Calculated properties

[a collision-limit estimate on ωB97M(2)//PBE0-D3(BJ)] gas-phase reaction ZnPh2 → ZnPh + Ph (remark: not checked against measurements): log10(k∞,max/s⁻¹) at 200 °C = -19.8, log10(k∞,max/s⁻¹) at 300 °C = -12.9, log10(k∞,max/s⁻¹) at 400 °C = -8.0
[r²SCAN] amorphous InGaZnO₄, O atom (bonded to 1 In and 3 Zn; 3.82 Å from the defect) at interstitial H (charge -1; as H on metal; nearest metals Zn at 1.6 Å, Zn at 1.7 Å, Zn at 3.0 Å, Ga at 3.1 Å and Zn at 3.2 Å) (remark: not checked against measurements; a learned potential made the glass; usually not the lowest form at this charge; without the cell's charged background, about 0.2 eV higher per unit of positive charge; with the core hole its sign may differ): initial-state chemical shift of the O 1s binding energy from its mean in the defect-free film = 0.20 eV, O 1s binding energy shift in the initial-state approximation, relative to the same atom without the defect = -0.01 eV
[B3LYP-D4/C-PCM] first intermediate in the aqueous cleavage of the In-As bond of In(OH)2(H2O)-AsH2 (a cluster model of InAs) by acetic acid, 3 further explicit waters, etchant at 1 mol/L, a path on which the metal first binds the new group; at this point: with the bond whole and a new group other than water on the metal: In–As distance to the leaving group = 2.587 Å
[HISS] complex of one indium vacancy and 3 hydrogen atoms near the a-Al₂O₃/a-In₃GaZn₂O₈ interface, 2.3 Å from interface 1 on the amorphous In₃GaZn₂O₈ side (remark: one site in one model; shallow levels aren't counted): stable charge state at the a-In₃GaZn₂O₈ VBM = 4 e, stable charge state at the CBM of amorphous In₃GaZn₂O₈ = 0.00 e
[scalar-relativistic r2SCAN] an isolated pair of neutral B and S atoms, lowest electronic state found: energy of the highest occupied orbital at an internuclear distance of 1.3 Å = -7.11 eV, energy of the highest occupied orbital at an internuclear distance of 1.4 Å = -7.39 eV
[r2SCAN on r2SCAN+rVV10 geometries] hydrogenated amorphous silicon carbonitride (a-SiCN:H, 21 at.% H, Si₄₆N₃₂C₂₆H₂₈ cell), reaction Si-N + HF → Si-F + H-N of one molecule with one Si-N bond, for a single 1.79 Å bond selected for a low-lying final state, target Si attached to 1 H and 3 N, leaving N 3-fold coordinated by Si at 89° and 120° to the bond (remark: barely checked against measurements; the glass is a bond-switching model; this glass's gap and easiest reactions may be those of defects; probably about 0.2 eV too low, to judge by coupled cluster on molecules; the highest of 2 saddles): energy of the transition state with respect to the separated reactants (free molecule and glass) = 0.31 eV, activation energy Ea from the lowest-energy pre-reaction state at the bond = 0.82 eV
[HSE06 (relaxed in HSE06) + transition-state theory with r2SCAN prefactors] oxygen vacancy in amorphous In–Ga–Zn–O (In:Ga:Zn = 2:1:2), model 2 (161 atoms/cell) (remark: a learned potential made the glass; not checked against measurements): log10 diffusion coefficient (cm²/s) of the defect with charge +2 at T = 100 °C = -19.6, log10 diffusion coefficient (cm²/s) of the defect with charge +2 at T = 200 °C = -15.7, log10 diffusion coefficient (cm²/s) of the defect with charge +2 at T = 300 °C = -13.2, log10 diffusion coefficient (cm²/s) of the defect with charge +2 at T = 400 °C = -11.4
[r²SCAN] MgZn2-type CaCd₂, r2SCAN-relaxed structure: ballistic conductance per unit area across the (0001) plane = 0.365 ×10¹⁵ S/m², ballistic conductance per unit area across the (101̄0) plane = 0.382 ×10¹⁵ S/m², ballistic conductance per unit area across the (112̄0) plane = 0.401 ×10¹⁵ S/m², ballistic conductance per unit area across the (101̄1) plane = 0.406 ×10¹⁵ S/m²
[r²SCAN] HfZrO₄ (HZO) (space group Cmmm), Gd_Zr center: Gd–O nearest-neighbour bond length for charge 0 = 2.20 Å, magnitude of the Gd displacement from its lattice site for defect charge 0 = 0.14 Å
[PBE0-D3(BJ)] gaseous SnCl2(OiPr)2: R(Sn-Cl), central atom-ligand = 2.315 Å, R(Sn-O), central atom-ligand = 1.930 Å, partial charge on the central Sn from IAO population analysis = 1.56 e, QTAIM charge on the central Sn = 2.27 e
[r2SCAN + a wind-force scattering model] Mo (space group Im-3m), jump of one solute Rh atom into a neighboring Mo vacancy, 2.73 Å jump with fractional vector 0.5, 0.5, 0.5 (remark: this method missed its lab check; its sign is often wrong in transition metals): electromigration wind-force coefficient K, Z*_wind × ρ, with j parallel to the jump vector (negative = force in the direction of electron flow) = -221 μΩ-cm
[r²SCAN] Ru (ruthenium) (space group P6₃/mmc), Clᵢ center (remark: not checked against measurements): formation energy relative to the most stable Cl site = 2.97 eV
[ωB97M-V//r2SCAN+rVV10] H-covered GaN(0001), reaction InCH3(g) + H* → InH(CH3)* (insertion in a surface bond) at a surface Ga atom, H on three top atoms in four, 1.05 nm² cell (remark: not checked against measurements): barrier height referenced to the adsorbed state = 1.90 eV, ΔE‡ measured from the infinitely separated reactants = -0.31 eV
[r2SCAN+rVV10] clean copper (111) surface, reaction [I]* + Ru(EtCp)2 → EtCp* + [I]Ru(EtCp) (Ru(EtCp)2 = bis(ethylcyclopentadienyl)ruthenium) at a full inhibitor layer of iodoethane (bound by EtI → C2H5* + I*; 2.7 per nm²), less one molecule per cell,, simulation cell cross-section 1.48 nm² (remark: not checked against measurements): reaction energy between isolated reactants and isolated products = 2.55 eV
[RPBE//rev-vdW-DF2] CH₃CCCCH₃(ads) → CH₃CC(ads) + CH₃C(ads) on mixed-terminated (Al/Ni) NiAl(110): activation barrier relative to the adsorbed reactant = 1.31 eV
[PBE0-D3(BJ)//ωB97X-D3(BJ)] reactant complex of the gas-phase reaction Si(CH3)3(OCH3) + Si(O)(OSiH3)2 → Si(CH3)3(OSi(OCH3)(OSiH3)2), singlet; second reactant: a molecular model of a silanone, which is an Si=O; surface modeled: silica (remark: not checked against measurements): relative enthalpy at 298 K (vs. separated reactants) = -140.6 kJ/mol
[B2GP-PLYP-D3(BJ)//ωB97X-D3(BJ)] electron-attachment-induced fragmentation of vapor-phase O₂CH into HCO⁻ and neutral O, parent molecule: the neutral radical of the formato ligand (remark: not checked against measurements): reaction threshold energy from thermochemistry at 0 K = 3.84 eV
[r2SCAN with semicore states] amorphous In-Ga-Zn oxide (In:Ga:Zn = 4:1:1), O atom (bonded to 2 In, 1 Ga and 1 Zn at 1.92 to 2.28 Å), defect-free, quenched sample 2 (remark: such values missed their lab check; a learned potential made the glass): NQCC C_Q for ¹⁷O = 2.77 MHz
[HISS] V_O defect in the interface region of a-SiO₂ on a-InGaZnO₄, interface model 2, 5.7 Å from interface 2 on the amorphous SiO₂ side (remark: one site in one model; a metastable level in HSE06; the same calculation in HSE06 missed its lab check): thermodynamic transition level ε(+2/+1) relative to the valence band maximum of amorphous InGaZnO₄ = 3.35 eV, thermodynamic transition level ε(+1/0) relative to the valence band maximum of amorphous InGaZnO₄ = 2.80 eV
[PBE0-D3(BJ)//ωB97X-D3(BJ)] gas-phase ion-pair formation e⁻ + Me-amd → CH3NCCH3⁻ + NMe⁺ (rearranged) + e⁻, parent molecule: the neutral radical of the N,N'-dimethylacetamidinato ligand (remark: not checked against measurements): reaction threshold energy from thermochemistry at 0 K = 10.65 eV
[HSE06 ΔSCF on r2SCAN+rVV10 geometries] pristine (001) facet of m-HfO₂, surface Hf atom (bonded to 5 O, and to O of the adsorbate; 0.9 Å below the adsorbate-free surface's top heavy atom; one of 2 alike) beside reacted EtOH (split into C2H5O (on Hf) and H (on O)), coverage 0.95 × 10¹⁴ cm⁻² (remark: its lab check passed, but had no case like this; the surface is metastable, as it has a lower form; its calibration, in a metal, may not carry over; other products may be lower; less sure for a transition metal in a compound): Hf 4f7/2 core-electron binding energy (CEBE) from the adsorbate-free substrate's vacuum level on a scale anchored to one measured line = 22.15 eV
[r2SCAN+rVV10//rev-vdW-DF2] formation of MoO₂(NH)Cl* and H* from MoO₂(NH₂)Cl* on the Mo/N-terminated β-Mo₂N(001) slab (remark: the same calculation in rev-vdW-DF2 missed its lab check): activation barrier relative to the adsorbed reactant = 1.65 eV
[harmonic transition-state theory on RPBE//rev-vdW-DF2] reaction Ni(iPr-dad)2* → Ni(CH3CH(CH3)NCHCHNC(CH3)CH3)(iPr-dad)* + H* on Ni/Si-terminated NiSi(111), iPr-dad: 1,4-diisopropyl-1,4-diazabutadiene (remark: the reactant is unbound in this method, so this means little): base-10 logarithm of the forward reaction rate constant in s⁻¹ at 200 °C = 13.0, base-10 logarithm of the forward reaction rate constant in s⁻¹ at 300 °C = 13.1, base-10 logarithm of the forward reaction rate constant in s⁻¹ at 400 °C = 13.1
[scalar-relativistic MP2] an isolated pair of neutral Ti and Ru atoms, lowest electronic state found, relative to the separate atoms (remark: not checked against measurements; less sure, as one determinant describes the pair poorly; far from CCSD(T), as second order isn't enough): energy relative to the separated atoms at R = 1.3 Å = 11.15 eV, energy relative to the separated atoms at R = 1.4 Å = 1.437 eV, energy relative to the separated atoms at R = 1.5 Å = -4.262 eV